Computed values

Sr2BeSi2O7 in P-421m was studied in r²SCAN, where its total magnetic moment per atom equals 0.00 Bohr magnetons per atom.

ordered CdGeSb0.5P1.5 in C2 was studied in r2SCAN+rVV10, where its mass per unit volume equals 5.02 g/cc, its formation energy ΔE_cp relative to the most competing phases equals 44 meV per atom and its cohesive energy of the solid equals 3.11 eV per atom.

MgSb4O8 in P-1 was studied in r²SCAN, where its incompressibility equals 78 GPa.

Within r²SCAN, a Pd13Te2(010) slab in P-1 is found to have an adsorption energy of intact H2O (r²SCAN) of -0.49 eV.